Simulation summary

According to PBEsol on r²SCAN+rVV10 geometries, a freestanding (-111)-oriented monoclinic Hf0.5Zr0.5O2 (P21/c) thin film with a thickness of 6 cation layers (Hf/Zr alternate-plane ordering, clean, 2 Lu-for-Hf substitution and 1 V_O per 44 Å² surface unit cell, dopants in the subsurface cation plane (second from the surface)) (remark: not checked against measurements; includes a move of the O vacancy to the surface) has an energy of solution of Lu from cubic bixbyite Lu2O3, releasing monoclinic HfO2 of 0.166 eV per Lu and a Δ(E_vac,near − E_vac,far) on doping (faces near to and far from the dopants) of -0.69 eV.